Simulation summary

## La2Ga2Te2SeS (space group Pm, No. 6)
EV93 results
remark: doubtful
electron effective mass: 0.78 m_e

## AlB3N3As (space group Pm)
DFT (r2SCAN) results
cell parameter a: 5.016 Å
lattice constant b: 2.691 Å
lattice constant c: 6.100 Å

## Ir3Zn (space group I4/mmm, No. 139), (1 0 0) facet, 9.6 Å thick layer
DFT (r2SCAN) results
average DOS within approximately ±0.2 eV of the Fermi level: 0.921 states/eV per atom

## Zr5Ti4Ir4 (space group I4/m, No. 87), (1 1 0) facet, 22.4 Å thick layer
DFT (LDA) results
average DOS within approximately ±0.2 eV of the Fermi level: 1.073 states/eV per atom

## MgLa2CBi (space group P4/mmm), Sn substituting for Mg, 1 in 6
DFT (r2SCAN) results
average DOS within approximately ±0.4 eV of the Fermi level: 0.400 states/eV per atom

## Zr8Si (space group I4/mmm, No. 139)
MACE-MPA-0 (machine-learned potential) results
remark: doubtful: it relaxed to a cell whose proportions differ from the given one's by over 8%
shear modulus (VRH average): 25.81 GPa
Hill Young's modulus E_H: 70.99 GPa
C11: 109.7 GPa
C12: 83.11 GPa
C13: 88.09 GPa
C33: 120.2 GPa

## ZrIr6Al5 (space group Cmmm), (010) surface, 6.3 Å film
DFT (r2SCAN) results
surface energy σ: 2.42 J/m2

## Mg2SnGe2O8 (space group C2/m, No. 12)
WC results
volume per atom: 11.3 Å³ per atom

## Fe4CoPd2Ni (space group P4/mmm, No. 123), neutral V_Fe, 32-atom host supercell, chemical potentials taken from the elemental phases
PET-OMat-S (machine-learned potential) results
E_f: 1.44 eV

## ScGe2TaO8 (space group I-4m2, No. 119), neutral V_Ge (site 1 of 2), 24 atoms per supercell
DFT-PBEsol results
theoretical widest band gap in the vicinity of the Fermi level: 3.179 eV
theoretical energy separation between the highest filled and lowest empty states: 0.000 eV

## Ag2Cu3Al2 (space group C2/m, No. 12), (0 0 1) facet, 20.8 Å thick layer
DFT (r2SCAN) results
average DOS within approximately ±0.2 eV of the Fermi level: 0.263 states/eV per atom

## VAl5, (10-10) slab, thickness ≈ 13 Å, indexed as {11-20} in the underlying hexagonal cell, In substituted for the outermost Al
hybrid DFT (HSE06) results
theoretical electronic band gap: 0.00 eV

## Ca3PdCu, (010) slab, ~8 Å thick, indexed on the ordered crystal's axes, outermost Ca replaced by La
DFT (r2SCAN) results
theoretical electronic band gap: 0.00 eV

## In3Ga3AsSb5 (space group Cm, No. 8), neutral In_i, 36 atoms per supercell
DFT-PBEsol results
average DOS within approximately ±0.4 eV of the Fermi level: 0.136 states/eV per atom

## NbRh2Al, (110) film, about 8 Å thick, with Ga for the outermost Al
HISS results
average DOS within approximately ±0.2 eV of the Fermi level: 0.681 states/eV per atom

## Ag2CdSiSeTe3 (space group P1)
PET-OMAD-S (machine-learned potential) results
volume per atom: 29.2 Å³ per atom

## body-centered cubic V, Pt_V, Pt doping level: 12.5%
hybrid DFT (HSE06) results
average DOS within approximately ±0.4 eV of the Fermi level: 0.761 states/eV per atom

## Fe6CoPt2Ni (space group P4mm)
SevenNet-l3i5 (machine-learned potential) results
shear modulus (VRH average): 48.17 GPa
Hill Young's modulus E_H: 132.1 GPa
C11: 204.0 GPa
C12: 134.3 GPa
C13: 164.8 GPa
C33: 214.3 GPa

## PdCuSn4 (space group Fmmm, No. 69), neutral V_Sn, 24-atom host supercell, chemical potentials taken from the elemental phases
r2SCAN+D3(BJ)-ATM results
remark: doubtful
E_f: 0.31 eV

## Y6CSe3S2 (space group C2/m), (100) surface, 9.5 Å film
SCAN+rVV10 results
average DOS within approximately ±0.2 eV of the Fermi level: 0.412 states/eV per atom

## PdSeO3, sheet
hybrid DFT (HSE06) results
remark: doubtful: it relaxed to a cell whose proportions differ from the given one's by over 8%
theoretical widest band gap in the vicinity of the Fermi level: 2.723 eV
theoretical energy separation between the highest filled and lowest empty states: 2.723 eV

## Ag2Cu3In (space group P3m1), neutral Cu vacancy (site 1 of 6), 48-atom cell
DFT (r2SCAN) results
average outward displacement of the defect's nearest neighbors: -0.098 Å
maximum displacement of a host atom from its unrelaxed position: 0.513 Å

## CrNiF6 (space group R-3)
hybrid DFT (HSE06) results
remark: doubtful
theoretical widest band gap in the vicinity of the Fermi level: 2.697 eV

## Mg2GeSiO6 (space group P21/c, No. 14), (0 1 0) facet, 5.0 Å thick layer
HISS results
remark: doubtful: it includes the strain energy of another functional's geometry
surface energy σ: 1.29 J/m2